When gaseous Hf(vinyl)Cl3 (name: trichloro(vinyl)hafnium) is calculated with G0W0@ωB97X-D3(BJ)//ωB97X-D3(BJ) (remark: not checked against measurements), the ionisation energy of occupied level 1, counted from the highest, degenerate levels grouped is 10.7 eV, the ionisation energy of occupied level 2, counted from the highest, degenerate levels grouped is 10.8 eV, the ionisation energy of occupied level 3, counted from the highest, degenerate levels grouped is 11.9 eV, the ionisation energy of occupied level 4, counted from the highest, degenerate levels grouped is 12.3 eV, the ionisation energy of occupied level 5, counted from the highest, degenerate levels grouped is 12.7 eV and the ionisation energy of occupied level 6, counted from the highest, degenerate levels grouped is 13.3 eV. When gaseous GeMeBr2 (name: dibromo(methyl)germanium) is calculated with G0W0@ωB97X-D3(BJ)//ωB97X-D3(BJ) (remark: not checked against measurements), the ionisation energy of occupied level 1, counted from the highest, degenerate levels grouped is 8.7 eV, the ionisation energy of occupied level 2, counted from the highest, degenerate levels grouped is 10.6 eV, the ionisation energy of occupied level 3, counted from the highest, degenerate levels grouped is 10.9 eV, the ionisation energy of occupied level 4, counted from the highest, degenerate levels grouped is 11.3 eV, the ionisation energy of occupied level 5, counted from the highest, degenerate levels grouped is 11.7 eV and the ionisation energy of occupied level 6, counted from the highest, degenerate levels grouped is 12.3 eV.